First-principles data

Formula & Case & Method & Remark & Longest I-Si bond length in the adsorbate [Å] & Longest Si-H bond length in the adsorbate [Å] \\
\hline
SiH$_{2}$I$_{2}$ adsorbed on the Cl-precovered Si-terminated C54-TiSi$_{2}$(111) surface (10.3 Cl/nm²) & lateral cell area: 1.36 nm² & rev-vdW-DF2 & the surface itself rearranges; the layer rearranges into a lower form than its reference; the layer has a lower arrangement that the search missed; may include a further rebuilding of the surface & 2.46 & 1.49 \\